Simulation summary

Calculations on Pb₃Sn₂SeTe₄ in Cm with r²SCAN yield a formation energy from the elements of -0.44 eV/atom.

Calculations on Cu₄InSn₂Sb in Pmm2 with N12 yield a formation energy from the elements of -0.05 eV/atom.

Calculations on HfFeRhTl in F4̄3m with AM05 yield a formation energy from the elements of -0.15 eV/atom.

With PBEsol, we obtain for AuVF₆ in R3̄ a formation energy from the elements of -2.09 eV/atom.

Calculations on C₂N₂S in Cmce with rVV10 yield a formation energy from the elements of 0.50 eV/atom.

Calculations on NiAgSn₆ in R3̄ with MS-B86bl (remark: doubtful: it includes the strain energy of another functional's geometry) yield a formation energy from the elements of -0.02 eV/atom.

With rev-vdW-DF2, we obtain for CuIrI₆ in C2/m a formation energy from the elements of -0.39 eV/atom.

With SevenNet-0 (machine-learned potential), we obtain for Mg₃Hg₄Se₂Te₅ in R3m a formation energy from the elements of -0.55 eV/atom.

With WC, we obtain for HgCd₃Se₃Te in P3m1 (remark: doubtful: it includes the strain energy of another functional's geometry) a formation energy from the elements of -0.43 eV/atom.

With SevenNet-0 (machine-learned potential), we obtain for Pd6NiAl2 in Fmmm (remark: doubtful: it relaxed to a cell whose proportions differ from the given one's by over 8%) a formation energy from the elements of -0.57 eV/atom.

Calculations on Au₂InGaS₄ in I4̄2m with SCAN (remark: doubtful: it includes the strain energy of another functional's geometry) yield a formation energy from the elements of -0.40 eV/atom.

Calculations on D019 Ti3In in P63/mmc with MACE-MPA-0 (machine-learned potential) yield a formation energy from the elements of -0.14 eV/atom.